DFT results

Al4InP2Sb3 in Imm2 / HSE06 / theoretical smallest direct gap 1.398 eV
CaZrN2 in I41/amd / HSE06 / theoretical smallest direct gap 0.915 eV / hole mass (harmonic mean over directions) 0.430 m_e
BaAl2In2O7 in P63/m, at 4.5 GPa / HSEsol / theoretical smallest direct gap 5.031 eV / hole mass (harmonic mean over directions) 1.747 m_e / shear modulus (Hill average) 67.20 GPa / Young's modulus (Hill average) 177.7 GPa / elastic constant C11 252.1 GPa / elastic constant C12 131.7 GPa
Be3CdHg3S7 in R3m / r²SCAN / theoretical smallest direct gap 0.613 eV
AgYS2 in Amm2 / HSE06 / theoretical smallest direct gap 2.751 eV
Te2SeSO8 in Cm, uniaxial strain ∥ [010]: +0.5% / GW (G0W0@r²SCAN) / theoretical smallest direct gap 4.738 eV
Zn3BeN2O in P4/mmm / HISS (remark: doubtful) / theoretical smallest direct gap 2.276 eV
Li4Sr4Bi3Sb in I4mm, under uniaxial strain of +1.5% in the [100] direction, other dimensions fixed / evGW0@r²SCAN / theoretical smallest direct gap 1.417 eV